B4 zinc(II) oxide, Cu$_\text{Zn}$ defect, charge +1, spin 1, about C1 symmetry, nucleus: Zn with 4 O at 1.95 to 2.04 Å, 3.21 Å from the atom with the most spin, mean of 3 alike | PBEsol on HSE06 geometries | quadrupole coupling eQVzz/h of ⁶⁷Zn: 9.44 MHz | net spin on the atom (in its Voronoi cell): 0.009 electrons